Calculated properties

Formula; Space group; Functional; Result
Sr₃Ir₂H₁₂; P3̄m1, no. 164; DFT (r2SCAN); "density of states effective mass for electrons 3.5 m₀; CB effective density of states at 300 K 1.6e+20 per cm³; energy of the next conduction band above the lowest one 0.66 eV; hole effective mass m_p* 8.9 m₀; effective hole mass for density of states calculations 18 m₀; 300 K effective density of valence-band states N_V 1.9e+21 per cm³"
AgSCl; Cm; r2SCAN+rVV10; "density of states effective mass for electrons 2.9 m₀; CB effective density of states at 300 K 1.3e+20 per cm³; energy of the next conduction band above the lowest one 3.41 eV; hole effective mass m_p* 1.8 m₀; effective hole mass for density of states calculations 2.1 m₀; 300 K effective density of valence-band states N_V 7.7e+19 per cm³"
V₂(PO₄)₃; P1̄, no. 2; r2SCAN+U; "density of states effective mass for electrons 8.3 m₀; CB effective density of states at 300 K 5.9e+20 per cm³; CB1–CB2 separation within the CBM spin channel 0.00 eV; energy offset to the CBM of the other spin channel 0.09 eV; hole effective mass m_p* 27 m₀; effective hole mass for density of states calculations 9.9 m₀"
cesium guanidinate; Pnma, no. 62; r2SCAN+rVV10; "density of states effective mass for electrons 7.2 m₀; CB effective density of states at 300 K 4.9e+20 per cm³; energy of the next conduction band above the lowest one 0.00 eV; hole effective mass m_p* 2.7 m₀; effective hole mass for density of states calculations 4.0 m₀; 300 K effective density of valence-band states N_V 2e+20 per cm³"
ThV2O7·2H2O; P-1; DFT (r2SCAN); "density of states effective mass for electrons 7.8 m₀; CB effective density of states at 300 K 5.5e+20 per cm³; energy of the next conduction band above the lowest one 0.01 eV; hole effective mass m_p* 4.4 m₀; effective hole mass for density of states calculations 5.9 m₀; 300 K effective density of valence-band states N_V 3.6e+20 per cm³"
BiRuS; P2₁/c, no. 14; DFT (r2SCAN); "density of states effective mass for electrons 1.7 m₀; CB effective density of states at 300 K 5.4e+19 per cm³; energy of the next conduction band above the lowest one 0.00 eV; hole effective mass m_p* 0.75 m₀; effective hole mass for density of states calculations 0.80 m₀; 300 K effective density of valence-band states N_V 1.8e+19 per cm³"
CZTS; P4̄2c, no. 112; DFT (r2SCAN); "density of states effective mass for electrons 0.13 m₀; CB effective density of states at 300 K 1.1e+18 per cm³; energy of the next conduction band above the lowest one 0.90 eV; hole effective mass m_p* 0.81 m₀; effective hole mass for density of states calculations 1.1 m₀; 300 K effective density of valence-band states N_V 2.7e+19 per cm³"
K2VBr4Cl2; C2/m; r2SCAN+U+rVV10; "density of states effective mass for electrons 3.6 m₀; CB effective density of states at 300 K 1.7e+20 per cm³; CB1–CB2 separation within the CBM spin channel 0.05 eV; hole effective mass m_p* 1.3 m₀; effective hole mass for density of states calculations 2.1 m₀; 300 K effective density of valence-band states N_V 7.8e+19 per cm³"
SrAg₂ZnF₆; P2₁/c, no. 14; DFT (r2SCAN); "density of states effective mass for electrons 0.49 m₀; CB effective density of states at 300 K 8.7e+18 per cm³; energy of the next conduction band above the lowest one 2.11 eV; hole effective mass m_p* 9.7 m₀; effective hole mass for density of states calculations 9.5 m₀; 300 K effective density of valence-band states N_V 7.4e+20 per cm³"
C₆H₃Cl₂OTl; P2₁/c, no. 14; r2SCAN+rVV10; "density of states effective mass for electrons 4.3 m₀; CB effective density of states at 300 K 2.3e+20 per cm³; energy of the next conduction band above the lowest one 0.00 eV; hole effective mass m_p* 8.5 m₀; effective hole mass for density of states calculations 8.5 m₀; 300 K effective density of valence-band states N_V 6.2e+20 per cm³"
ordered CuIn₀.₅Al₀.₅S₂; I4̄, no. 82; DFT (r2SCAN); "density of states effective mass for electrons 0.21 m₀; CB effective density of states at 300 K 2.3e+18 per cm³; energy of the next conduction band above the lowest one 1.23 eV; hole effective mass m_p* 1.5 m₀; effective hole mass for density of states calculations 2.8 m₀; 300 K effective density of valence-band states N_V 1.2e+20 per cm³"
olivine MgNiSiO₄; -; r2SCAN+U; "density of states effective mass for electrons 12 m₀; CB effective density of states at 300 K 1e+21 per cm³; CB1–CB2 separation within the CBM spin channel 0.00 eV; hole effective mass m_p* 4.0 m₀; effective hole mass for density of states calculations 3.7 m₀; 300 K effective density of valence-band states N_V 1.8e+20 per cm³"